{"formula": "orthorhombic CsRbTl2BrCl5", "sg": "Imm2", "xc": "PW91", "remark": "doubtful: it includes the strain energy of another functional's geometry", "mixing energy relative to Cs2Tl2BrCl5 and Rb2Tl2BrCl5 in the I4mm structure [meV per atom]": -0.018}